GeSi2 in P2_1/m, #11, (010) slab, H-passivated thin film, t = 7.8 Å
functional: r2SCAN+rVV10
E_vac − E_VBM: 4.77 eV

TiMo3S2Te6 in P3m1, #156, neutral missing sulfur atom (site 1 of 2), 36-atom supercell, referenced to the pure elements
functional: rVV10
remark: doubtful: a reported test of magnetic order or of stability may not show what is said of it
ΔEf: 2.91 eV

Be12Fe in I4/mmm, #139
functional: MGGAC
N(E) within ~0.4 eV of EF: 0.176 states/eV per atom

SiSn in Fmmm, #69, (001) slab, H-passivated thin film, t = 5.5 Å
functional: HSE12s
remark: doubtful: this k-mesh is coarse for a metal
E_vac − E_CBM: 3.85 eV